Calculated properties

ordered Hf₀.₅Ti₁.₅CN (space group Pmmm, #47); MS1 (remark: doubtful: it includes the strain energy of another functional's geometry); formation enthalpy -1.4 eV/atom
ordered Mg₀.₅Cd₀.₂₅Zn₀.₂₅O (space group R3m, #160); r2SCAN; formation enthalpy -2.2 eV/atom
SrMgIn₃ (space group I4̄m2, #119); BEEF-vdW; formation enthalpy -0.3 eV/atom
ZnCd4SSe4 (space group Imm2); PET-MAD-S 1.6 (machine-learned potential); formation enthalpy -0.8 eV/atom